DFT results

Formula & System & Method & Remark & Shortest bond from adsorbate O to surface Au [angstrom] \\
\hline
Au(111) with adsorbed OH and no other surface species or termination layer & adsorbed as the whole molecule, 0.86 per square nanometre & vdW-DF2 & the real surface's reconstruction is left out & 2.37 \\